Calculations on Mg-substituted polar orthorhombic Hf0.5Zr0.5O2 with Mg on 6.25% of cation sites and 3.12% of the O sites vacant to compensate it ((001) film, +2% epitaxial strain, one Hf15Zr15Mg2O62 SQS supercell) with r2SCAN+rVV10 yield an effective coordination number of Mg of 4.9, a mean bond length of Mg of 2.083 Å, an effective coordination number of Hf of 6.5, a mean bond length of Hf of 2.135 Å, an effective coordination number of Zr of 6.5 and a mean bond length of Zr of 2.152 Å.

With r2SCAN+rVV10, we obtain for Mg-doped antipolar orthorhombic Pbca ZrO2 with 3.12% Mg on the cation sites and 1.56% charge-compensating O vacancies on the O sites (film constrained in plane to the (001) net of the polar phase, biaxially strained by -1%, own lowest-energy orientation, alloy modeled by one Zr31MgO63 SQS) an effective coordination number of Mg of 5.8, a mean bond length of Mg of 2.122 Å, an effective coordination number of Zr of 6.7, a mean bond length of Zr of 2.140 Å, an effective coordination number of O of 3.4 and a mean bond length of O of 2.138 Å.

Calculations on Mg-substituted perovskite BaTiO3 (1 Mg on Ba sites per 8 formula units) (fully relaxed, space group P4mm) with r2SCAN+rVV10 (remark: not checked against measurements) yield an effective coordination number of Mg of 4, a largest displacement of Mg from its ideal site of 1.16 Å, a mean bond length of Ti of 1.937 Å, a shortest bond of Ti of 1.793 Å, an effective coordination number of Ti of 5 and a largest displacement of Ti from its ideal site of 0.28 Å.

With r2SCAN+rVV10, we obtain for Mg-doped antipolar orthorhombic Pbca Hf0.5Zr0.5O2 with 3.12% Mg on the cation sites and 1.56% charge-compensating O vacancies on the O sites (film constrained in plane to the (111) net of the polar phase, biaxially strained by +3%, own lowest-energy orientation, alloy modeled by one Zr16Hf15MgO63 SQS) an effective coordination number of Mg of 5.7, a mean bond length of Mg of 2.159 Å, an effective coordination number of Hf of 6.7, a mean bond length of Hf of 2.147 Å, an effective coordination number of Zr of 6.6 and a mean bond length of Zr of 2.166 Å.